{"compound": "Rh2Ti3", "space_group": "P4/mmm, #123", "method": "r²SCAN", "formation energy [eV/atom]": -0.7}
{"compound": "Y3N", "space_group": "P63/mmc, #194", "method": "r²SCAN", "formation energy [eV/atom]": -0.9}
{"compound": "SnSrSb2", "space_group": "P212121, #19", "method": "r2SCAN+rVV10", "formation energy [eV/atom]": -0.6}
{"compound": "CrVGe2", "space_group": "C2/m, #12", "method": "r²SCAN", "formation energy [eV/atom]": -0.1}
{"compound": "Be4NiO5", "space_group": "Pmn21", "method": "r2SCAN+U", "formation energy [eV/atom]": -2.7}
{"compound": "MoB2O6", "space_group": "Cm, #8", "method": "r²SCAN", "formation energy [eV/atom]": -2.3}
{"compound": "FeSi3O8", "space_group": "P2", "method": "r2SCAN+U", "formation energy [eV/atom]": -2.5}
{"compound": "Y4As2Se3", "space_group": "P63/mmc", "method": "r2SCAN+rVV10", "formation energy [eV/atom]": -1.9}
{"compound": "Sr2Zn2TiN4", "space_group": "P21/m", "method": "r²SCAN", "formation energy [eV/atom]": -0.9}
{"compound": "CuY3As2O2", "space_group": "Pnma, #62", "method": "r2SCAN+rVV10", "formation energy [eV/atom]": -2.4}
{"compound": "Cu2MnCr2WSr3", "space_group": "P3m1, #156", "method": "r²SCAN", "formation energy [eV/atom]": 0.5}
{"compound": "Ca3O2Br2", "space_group": "C2/m, #12", "method": "r²SCAN", "formation energy [eV/atom]": -2.8}
{"compound": "MnMo2B4", "space_group": "Immm, #71", "method": "r²SCAN", "formation energy [eV/atom]": -0.4}
{"compound": "Ir3Mn2B2", "space_group": "Cmmm, #65", "method": "r²SCAN", "formation energy [eV/atom]": -0.2}
{"compound": "Sr3PtTe4", "space_group": "Pmn21", "method": "r²SCAN", "formation energy [eV/atom]": -1.6}
{"compound": "Ti2GeO3", "space_group": "C2/m, #12", "method": "r2SCAN+U", "formation energy [eV/atom]": -2.5}
{"compound": "beta1-NiZn", "space_group": "P4/mmm", "method": "r2SCAN+rVV10", "formation energy [eV/atom]": -0.3}
{"compound": "Ir5Mn7", "space_group": "Pmmm, #47", "method": "r²SCAN", "formation energy [eV/atom]": -0.4}
{"compound": "Rb2BaTe2O8", "space_group": "P-1", "method": "r²SCAN", "formation energy [eV/atom]": -1.7}
{"compound": "In7NiCo2", "space_group": "I4/mmm, #139", "method": "r²SCAN", "formation energy [eV/atom]": 0.0}
{"compound": "Sr5As2O2", "space_group": "Ima2, #46", "method": "r²SCAN", "formation energy [eV/atom]": -2.1}
{"compound": "ZrScMgN3", "space_group": "Imm2, #44", "method": "r²SCAN", "formation energy [eV/atom]": -1.8}
{"compound": "CmPS3", "space_group": "Pnma, #62", "method": "r2SCAN+rVV10", "formation energy [eV/atom]": -1.1}
{"compound": "Mo2Te3", "space_group": "C2/c, #15", "method": "r2SCAN+rVV10", "formation energy [eV/atom]": -0.3}
{"compound": "Pt2GaSe5F", "space_group": "C2/m", "method": "r2SCAN+rVV10", "formation energy [eV/atom]": -0.8}
{"compound": "alpha-MoO3", "system": "NM calculation", "measured": "MoO3 (Pnma): formation enthalpy -180 kcal/mol", "method": "r²SCAN", "formation energy [eV/atom]": -2.0}
{"compound": "Sr3RuSb3", "space_group": "C2/m", "method": "r²SCAN", "formation energy [eV/atom]": -0.9}
{"compound": "HfCaGe2", "space_group": "P21/m, #11", "method": "r²SCAN", "formation energy [eV/atom]": -0.7}
{"compound": "Al3FeLiAs4", "space_group": "R3m, #160", "method": "r²SCAN", "formation energy [eV/atom]": -0.5}
{"compound": "Cr2Mo2Te5", "space_group": "P-1", "method": "r2SCAN+rVV10", "formation energy [eV/atom]": -0.3}
{"compound": "SnAg6Co", "space_group": "Pmmn, #59", "method": "r²SCAN", "formation energy [eV/atom]": 0.0}
{"compound": "Ga2O3", "space_group": "Fddd, #70", "measured": "Ga2O3 (C2/m): formation enthalpy -1089 kJ/mol (298.15 K)", "method": "r²SCAN", "formation energy [eV/atom]": -1.9}